Q: What does r2SCAN give for intermetallic SrMgZn in P21/c, no. 14?
A: The permittivity at 633 nm (ε1) is -13 and the permittivity at 633 nm (ε2) is 10.

Q: What does r2SCAN give for intermetallic ScZr2Sn in Cmcm, no. 63?
A: The permittivity at 633 nm (ε1) is -0.33 and the permittivity at 633 nm (ε2) is 23.

Task: estimate the r2SCAN result for CaRh4P2 (calcium rhodium phosphide) in P42/mnm, no. 136.
Answer: permittivity at 633 nm (ε1) -4.7 and permittivity at 633 nm (ε2) 31

Q: What does r2SCAN give for Ca2RhSn8 in P4/mmm?
A: The permittivity at 633 nm (ε1) is -21 and the permittivity at 633 nm (ε2) is 28.

Q: What does r2SCAN give for TiGaGe (titanium gallium germanide) in Cmcm, no. 63?
A: The permittivity at 633 nm (ε1) is 9.9 and the permittivity at 633 nm (ε2) is 23.

Task: estimate the r2SCAN result for intermetallic MgNi4Zn8 in I4/mmm, no. 139.
Answer: permittivity at 633 nm (ε1) -1.9 and permittivity at 633 nm (ε2) 14

Task: estimate the r2SCAN result for Co2MnSi in P4/mmm.
Answer: permittivity at 633 nm (ε1) 12 and permittivity at 633 nm (ε2) 15

Q: What does r2SCAN give for NiPS in P213, no. 198?
A: The permittivity at 633 nm (ε1) is 9.8 and the permittivity at 633 nm (ε2) is 12.

Q: What does r2SCAN give for Nb4GeC2S in P-6m2, no. 187?
A: The permittivity at 633 nm (ε1) is -4.6 and the permittivity at 633 nm (ε2) is 19.

Q: What does r2SCAN give for CaPd5P in P4/mmm?
A: The permittivity at 633 nm (ε1) is 1.4 and the permittivity at 633 nm (ε2) is 23.

Q: What does r2SCAN give for intermetallic BaZn2Ga2 in I4/mmm, no. 139?
A: The permittivity at 633 nm (ε1) is 6.7 and the permittivity at 633 nm (ε2) is 17.

Task: estimate the r2SCAN result for intermetallic ScNi2Ga in P63/mmc, no. 194.
Answer: permittivity at 633 nm (ε1) -3.8 and permittivity at 633 nm (ε2) 13

Task: estimate the r2SCAN result for intermetallic MgZrPtGa in F-43m, no. 216.
Answer: permittivity at 633 nm (ε1) 0.94 and permittivity at 633 nm (ε2) 15

Q: What does r2SCAN give for intermetallic Pd4Ag3Zn in I4/mmm, no. 139?
A: The permittivity at 633 nm (ε1) is -7.2 and the permittivity at 633 nm (ε2) is 19.

Q: What does r2SCAN give for Sr4SnRuO8 in P4/mmm?
A: The permittivity at 633 nm (ε1) is 4.5 and the permittivity at 633 nm (ε2) is 0.16.

Task: estimate the r2SCAN result for Mg2Zn17 in R-3m.
Answer: permittivity at 633 nm (ε1) -29 and permittivity at 633 nm (ε2) 34

Q: What does r2SCAN give for fluorite-type PtSn2?
A: The permittivity at 633 nm (ε1) is 4.4 and the permittivity at 633 nm (ε2) is 30.

Task: estimate the r2SCAN result for intermetallic CaPdAu2 in P4/mmm, no. 123.
Answer: permittivity at 633 nm (ε1) -9.1 and permittivity at 633 nm (ε2) 10

Task: estimate the r2SCAN result for TiPd2Ag in P4/mmm.
Answer: permittivity at 633 nm (ε1) 9.0 and permittivity at 633 nm (ε2) 28

Task: estimate the r2SCAN result for intermetallic Y4IrSn3 in Pmm2, no. 25.
Answer: permittivity at 633 nm (ε1) -0.41 and permittivity at 633 nm (ε2) 13

Task: estimate the r2SCAN result for intermetallic Ca2Pd in I4/mcm, no. 140.
Answer: permittivity at 633 nm (ε1) -9.0 and permittivity at 633 nm (ε2) 5.3

Task: estimate the r2SCAN result for Hf3TiSb2P2 in P3m1, no. 156.
Answer: permittivity at 633 nm (ε1) 4.6 and permittivity at 633 nm (ε2) 15

Task: estimate the r2SCAN result for Au2Sb (gold antimonide) in Cmcm, no. 63.
Answer: permittivity at 633 nm (ε1) -22 and permittivity at 633 nm (ε2) 21

Q: What does r2SCAN give for intermetallic WPd2Pt3 in P2/m, no. 10?
A: The permittivity at 633 nm (ε1) is -7.8 and the permittivity at 633 nm (ε2) is 33.

Task: estimate the r2SCAN result for intermetallic Sr2Rh3AuSn4 in P-4m2, no. 115.
Answer: permittivity at 633 nm (ε1) -6.3 and permittivity at 633 nm (ε2) 12

Task: estimate the r2SCAN result for C14 Laves phase EuMg2.
Answer: permittivity at 633 nm (ε1) -11 and permittivity at 633 nm (ε2) 9.5

Task: estimate the r2SCAN result for Nb6CoAs2 (niobium cobalt arsenide) in P-62m, no. 189.
Answer: permittivity at 633 nm (ε1) 1.3 and permittivity at 633 nm (ε2) 26

Q: What does r2SCAN+rVV10 give for Sn4SbAsTe2 in P2/m?
A: The permittivity at 633 nm (ε1) is -20 and the permittivity at 633 nm (ε2) is 31.

Q: What does r2SCAN+rVV10 give for intermetallic La2SnBi in Cmcm, no. 63?
A: The permittivity at 633 nm (ε1) is 7.5 and the permittivity at 633 nm (ε2) is 14.

Q: What does r2SCAN give for ScCoCuSi2 (scandium cobalt copper silicide) in I-4m2, no. 119?
A: The permittivity at 633 nm (ε1) is -1.4 and the permittivity at 633 nm (ε2) is 17.

Q: What does r2SCAN give for ScPd2Si2 (scandium palladium silicide) in Cmc21, no. 36?
A: The permittivity at 633 nm (ε1) is -0.81 and the permittivity at 633 nm (ε2) is 17.

Q: What does r2SCAN give for Nb6MnGa in Pm-3?
A: The permittivity at 633 nm (ε1) is -9.3 and the permittivity at 633 nm (ε2) is 29.